First-principles data

crystal  space group  theory  ε_2^inter(3 eV)  ε_2^inter(5 eV)
MgCu2Ga  Fm-3m  DFT-r2SCAN  19  5.0